First-principles data

an N vacancy with added F near the interface of pseudomorphic Al0.25Ga0.75N on GaN(0001), 1.6 Å into the GaN from interface 1, the Ga face, (0001), of GaN against Al0.25Ga0.75N by r2SCAN meta-GGA (remark: one site in one model; not checked against measurements) -> energy gained by binding F, relative to interstitial F 5.1 Å into GaN, for E_F at the GaN valence-band edge 6.72 eV